At the DFT (r2SCAN) level, NiC2N4H2 (space group Pnnm, no. 58) shows a phonon contribution to the Helmholtz free energy (T = 50 K) of 158 meV/atom, a phonon contribution to the Helmholtz free energy (T = 100 K) of 157 meV/atom, a phonon contribution to the Helmholtz free energy (T = 200 K) of 151 meV/atom, a phonon contribution to the Helmholtz free energy (T = 298 K) of 139 meV/atom, a phonon contribution to the Helmholtz free energy (T = 600 K) of 77 meV/atom and a phonon contribution to the Helmholtz free energy (T = 1000 K) of -49 meV/atom. According to DFT (r2SCAN), alpha-Gd2Mo3O12 has a phonon contribution to the Helmholtz free energy (T = 50 K) of 70 meV/atom, a phonon contribution to the Helmholtz free energy (T = 100 K) of 68 meV/atom, a phonon contribution to the Helmholtz free energy (T = 200 K) of 57 meV/atom, a phonon contribution to the Helmholtz free energy (T = 298 K) of 39 meV/atom, a phonon contribution to the Helmholtz free energy (T = 600 K) of -52 meV/atom and a phonon contribution to the Helmholtz free energy (T = 1000 K) of -227 meV/atom. At the r2SCAN+rVV10 level, SiSe (space group Cmc21) shows a phonon contribution to the Helmholtz free energy (T = 50 K) of 45 meV/atom, a phonon contribution to the Helmholtz free energy (T = 100 K) of 41 meV/atom, a phonon contribution to the Helmholtz free energy (T = 200 K) of 23 meV/atom, a phonon contribution to the Helmholtz free energy (T = 298 K) of -4 meV/atom, a phonon contribution to the Helmholtz free energy (T = 600 K) of -125 meV/atom and a phonon contribution to the Helmholtz free energy (T = 1000 K) of -344 meV/atom. According to r2SCAN+rVV10, BrCl (space group Cmcm, no. 63) has a phonon contribution to the Helmholtz free energy (T = 50 K) of 24 meV/atom, a phonon contribution to the Helmholtz free energy (T = 100 K) of 17 meV/atom, a phonon contribution to the Helmholtz free energy (T = 200 K) of -10 meV/atom, a phonon contribution to the Helmholtz free energy (T = 298 K) of -48 meV/atom, a phonon contribution to the Helmholtz free energy (T = 600 K) of -207 meV/atom and a phonon contribution to the Helmholtz free energy (T = 1000 K) of -478 meV/atom.